* Ti$_{2}$MoRh in No. 225: AM05 DOS within ~0.2 eV of E$_{F}$ 0.936 states/eV per atom, ⟨v$_{F}$⟩ 3.456 10⁵ m/s
* HfPd$_{2}$Al in No. 194: DFT-PBEsol DOS within ~0.2 eV of E$_{F}$ 0.554 states/eV per atom
* Ta5Mn4Ni in P4/mmm: DFT-PBEsol DOS within ~0.2 eV of E$_{F}$ 0.613 states/eV per atom
* Si$_{2}$C$_{3}$ in No. 74, +1.6% equibiaxial strain in (010): HSE06+D3(BJ) (remark: doubtful: the k-mesh, or the interpolation on it, may be too coarse) DOS within ~0.2 eV of E$_{F}$ 0.193 states/eV per atom
* Co$_{6}$Al in No. 148, pressure: 6 GPa: DFT-r2SCAN DOS within ~0.2 eV of E$_{F}$ 0.960 states/eV per atom, spin polarization ratio near the Fermi energy -70.26 %, highest spin magnetic moment among all atomic sites 1.868 μ_B
* Sr$_{2}$Ir in No. 140: HSE12s+SOC DOS within ~0.2 eV of E$_{F}$ 0.492 states/eV per atom, relative total energy (Fm-3m phase taken as zero) -35.99 meV per atom
* Mg$_{3}$La$_{4}$Ge in No. 123, +1% equibiaxial strain in (110): DFT-PBEsol DOS within ~0.2 eV of E$_{F}$ 0.965 states/eV per atom, total energy per atom referenced to zero strain 1.569 meV per atom, mean in-plane normal stress in the tension-positive convention 0.883 GPa
* Fe$_{2}$Pt$_{7}$ in No. 189: DFT-r2SCAN DOS within ~0.2 eV of E$_{F}$ 0.615 states/eV per atom, spin polarization ratio near the Fermi energy -20.07 %, highest spin magnetic moment among all atomic sites 3.384 μ_B